Task: estimate the DFT (PBEsol) result for a sheet of SrSn3O4 (remark: doubtful).
Answer: average Sr-site bond length (4 nearest neighbors) 2.352 angstrom

Task: estimate the DFT-LDA result for tetragonal ordered SrZr₀.₅Ti₀.₅O₃ in P4mm, #99 (remark: doubtful).
Answer: average Sr-site bond length (4 nearest neighbors) 2.612 angstrom